{"compound": "Gd3As5O12", "space_group": "I-43m", "method": "a learned potential, on a structure that the potential relaxed and DFT didn't", "volume after relaxation with a machine-learning interatomic potential instead of DFT [Å3/atom]": 14.61, "energy of formation ΔE_f from a machine-learned interatomic potential at the geometry optimized with that potential rather than DFT [eV atom⁻¹]": -2.374, "ΔE_MLIP vs. competing phases (MLIP-relaxed, not DFT-relaxed) [meV per atom]": 74}
{"compound": "CaGa2O4", "space_group": "P21/c", "method": "G0W0 with spin-orbit coupling", "calculated band gap E_g [eV]": 5.53}
{"compound": "Rh3TlAl2(001) surface", "space_group": "P4/mmm", "method": "RPBE", "ΔE_CO* (RPBE) [eV]": -0.83}
{"compound": "NiCuSn2", "space_group": "P-3m1", "system": "(01-11) surface, no spin", "method": "r2SCAN meta-GGA", "surface energy γ [J/m^2]": 1.14}
{"compound": "PtReN2", "space_group": "P-6m2", "system": "face: (0 0 1), rich: N", "method": "r2SCAN meta-GGA", "(001) surface energy γ for the lowest-energy termination at the nitrogen-rich limit [J/m^2]": 1.85, "WF of the (001) termination with the lowest surface energy at the N-rich chemical potential limit [eV]": 7.51}
{"compound": "SrY3Si4", "space_group": "P21/m", "method": "r2SCAN meta-GGA", "calculated band gap E_g [eV]": 0.00}
{"compound": "La2HfO5", "space_group": "Pnma", "method": "HSE06 hybrid DFT", "calculated band gap E_g [eV]": 5.29}
{"compound": "SnSeS", "space_group": "P3m1", "method": "r2SCAN meta-GGA", "E_form [eV atom⁻¹]": -0.45}